compound  symmetry  system  theory  remark  result
PdNiGe  P4/nmm  (100) surface, 7.2 Å film  DFT-PBEsol  -  work function 4.71 eV
NaGe2N3  Cmc21  -  PET-OMat-S (machine-learned potential)  -  volume 12.6 Å³ per atom
LiNiOS  P3m1  neutral O vacancy, 36-atom cell  DFT-PBEsol  -  mean outward shift of the defect site's first shell of neighbours 0.240 Å; largest shift of a host atom 0.394 Å
HfGeO4  Cmmm  (100) surface, 6.6 Å film  DFT-PBE  -  electron affinity 6.50 eV
(100) LaScSb surface  I4/mmm  6.7 Å film  DFT-PBEsol  -  density of states within about 0.2 eV of the Fermi level 1.512 states/eV per atom
GaAl3O6  R3  Ge-on-Ga substitution, 1 in 4  DFT-PBEsol  -  net spin moment of the cell 0.997 μB; largest spin moment on one atom 0.334 μB
(110) CsRbCl2 surface  P4/mmm  13.5 Å film  DFT-r2SCAN  doubtful: it includes the strain energy of another functional's geometry  surface energy 0.10 J/m²
AlGa3Sb3As  Amm2  -  DFT-PBE  -  volume 28.5 Å³ per atom